DFT results

| Compound | Symmetry | System | Functional | Remark | Result |
|---|---|---|---|---|---|
| Ti5Si3 | P6_3/mcm | Mn5Si3-type, (01-10)[0001] shear, other stress components relaxed | DFT-PBEsol | the same calculation in r2SCAN missed its lab check | ideal shear strength (first peak of the true stress) 17.9 GPa |
| TaN | P-62m | ε phase, shear on (01-10) toward [0001] with the other five stress components relaxed | RPBE | the same calculation in r2SCAN missed its lab check; in r2SCAN an instability sets in before the peak | ideal shear strength (first peak of the true stress) 27.7 GPa |
| MoS2 | P6_3/mmc | 2H polytype, pure shear stress on the (10-10) plane in the [-12-10] direction | optB88-vdW | the same calculation in r2SCAN+rVV10 missed its lab check; in r2SCAN+rVV10 an instability sets in before the peak | ideal shear strength (first peak of the true stress) 10.1 GPa |
| GaSb | F-43m | [11-2] shear on (111) at fixed hydrostatic p = 8 GPa, other σ_ij relaxed, σ and ε taken with respect to the unsheared state at p | DFT-PBEsol | not checked against measurements | ideal shear strength (first peak of the true stress) 2.34 GPa; engineering shear strain at the peak stress 17.5 % |
| Co | P6_3/mmc | pure shear stress on the (11-22) plane in the [11-2-3] direction | DFT-PBEsol | this method missed its lab check; the functionals may not fail in the same way | ideal shear strength (first peak of the true stress) 11.4 GPa; ratio of the ideal strength to the shear modulus 0.081 |
| NiGe | Pnma | MnP prototype, b < a < c setting, pure shear stress on (010) along [100], other strains free to relax | DFT (r2SCAN) | this method missed its lab check | ideal shear strength (first peak of the true stress) 15.0 GPa; ratio of the ideal strength to the shear modulus 0.127 |
| SnS2 | P-3m1 | 1T polytype, shearing of (0001) planes in the [2-1-10] direction, other stresses allowed to relax | optB88-vdW | the same calculation in r2SCAN+rVV10 missed its lab check; the indices depend on the axes' setting, which may be turned 180° about c from the usual one | ideal shear strength (first peak of the true stress) 0.49 GPa |
| TiSi2 | P6222 | C40 structure, in shear on (0001) along [01-10], other stresses relaxed | RPBE | the same calculation in r2SCAN missed its lab check | ideal shear strength (first peak of the true stress) 13.1 GPa |
| RuO2 | P4_2/mnm | rutile-type, (010)[001] shear, all other stress components relaxed | RPBE | the same calculation in r2SCAN missed its lab check; in r2SCAN an instability sets in before the peak; the crystal gives way abruptly | ideal shear strength (first peak of the true stress) 23.3 GPa |
| W5Si3 | I4/mcm | W5Si3-type, (110)[001] shear, other stress components relaxed | DFT-PBEsol | the same calculation in r2SCAN missed its lab check | ideal shear strength (first peak of the true stress) 15.8 GPa |
| TaSi2 | P6_222 | C40-type, sheared along [0001] on the (11-20) plane, remaining stresses relaxed to zero | DFT-PBEsol | the same calculation in r2SCAN missed its lab check | ideal shear strength (first peak of the true stress) 21.5 GPa |
| InAs | F-43m | pure shear stress on the (111) plane in the [-1-12] direction | DFT-PBEsol | the same calculation in r2SCAN missed its lab check | ideal shear strength (first peak of the true stress) 5.87 GPa |
| Ti2AlC | P6_3/mmc | MAX phase, shear on the (0001) plane in the [1-100] direction, all other stress components relaxed | DFT (r2SCAN) | this method missed its lab check | ideal shear strength (first peak of the true stress) 9.87 GPa; ratio of the ideal strength to the shear modulus 0.083 |
| GaN | P6_3mc | ordered alloy with Sc on 1 of 4 Ga sites, wurtzite-derived Ga3ScN4 cell in P3m1, no net charge, (0001) planes fully occupied by scandium, shear loading along [-12-10] on (10-10), relaxed so that only the applied shear stress remains | RPBE | not checked against measurements; a metastable form, as the cell has a lower one with no load; earlier instabilities weren't tested | ideal shear strength (first peak of the true stress) 12.7 GPa; engineering shear strain at the peak stress 24.5 %; change in the ideal shear strength from the pure host's -31.4 % |
| PtSi | Pnma | MnP prototype, b < a < c setting, pure shear stress on (010) along [001], other strains free to relax | DFT-PBEsol | the same calculation in r2SCAN missed its lab check; in r2SCAN the structure is unstable, or nearly so, even before it's strained; earlier instabilities weren't tested | ideal shear strength (first peak of the true stress) 10.6 GPa |
| NbN | Fm-3m | in shear on (001) along [100], other stresses relaxed | RPBE | the same calculation in r2SCAN missed its lab check; in r2SCAN the structure is unstable, or nearly so, even before it's strained; earlier instabilities weren't tested | ideal shear strength (first peak of the true stress) 7.00 GPa |
| HfSi2 | Cmcm | C49 phase (c < a < b setting), (100)[001] shear, remaining stress components relaxed to zero | RPBE | the same calculation in r2SCAN missed its lab check; in r2SCAN an instability sets in before the peak | ideal shear strength (first peak of the true stress) 15.7 GPa |